Calculated properties

aqueous species Cd(C₆H₄O₂)₂(H₂O)₂²⁻, distorted trigonal bipyramidal, singlet, ligand bound by 3 phenolic O; ligand, in any protonation state: catecholate
functional: ωB97M-V/SMD//B3LYP-D4 with no outer waters
lowest Wiberg bond order from Cd to the ligand's phenolic O: 0.16
highest Wiberg bond order from Cd to the ligand's phenolic O: 0.18
Wiberg bond order from Cd to water: 0.08